First-principles data

With DFT (LDA), we obtain for NZr (No. 194) a DOS near EF (about ±0.2 eV) of 0.263 states/eV per atom.
With DFT-r2SCAN, we obtain for Mo3CrN4 (P-3m1) a DOS near EF (about ±0.2 eV) of 0.565 states/eV per atom.
With DFT-PBE, we obtain for CK2SSn2 (No. 156) ([1-100]–[0001] shear strain: +4.5%) a DOS near EF (about ±0.2 eV) of 0.747 states/eV per atom, a total energy per atom referenced to zero strain of 1.846 meV/atom and a σ_shear of 0.455 GPa.
With DFT-r2SCAN, we obtain for Ta2MoVC4 (C2/m) (+2% biaxial strain in the (001) plane, other dimensions held) a DOS near EF (about ±0.2 eV) of 0.394 states/eV per atom, a total energy per atom referenced to zero strain of 19.45 meV/atom and a mean in-plane normal stress in the tension-positive convention of 14.24 GPa.